DFT results

Calculations on NbV3C4 (Pmmm) with vdW-DF2 yield a formation energy from the elements of -0.45 eV atom⁻¹. With HSE06, we obtain for chalcopyrite AgGaS2 (I-42d, no. 122) (uniaxial strain ε = -1.2% along [110]) a calculated lowest direct bandgap of 2.229 eV, a strain-induced change in total energy of 0.657 meV/atom and an applied uniaxial stress (σ > 0 for tension) of -0.802 GPa. In experiments on unstrained AgGaS2 (chalcopyrite, I-42d), the band gap is 2.76 eV.